PBEsol predicts that C49 HfSi2 (Cmcm) has an E_f of -0.66 eV atom⁻¹.
PBE gives W2MoO9 (P-3m1, No. 164) an E_f of -2.03 eV atom⁻¹.
LDA gives ordered GeS0.25Se0.75 (Pm, No. 6) an E_f of -0.27 eV atom⁻¹.
r2SCAN predicts that FeTeSe (Pmn21, No. 31) (remark: doubtful: it includes the strain energy of another functional's geometry) has an E_f of -0.16 eV atom⁻¹.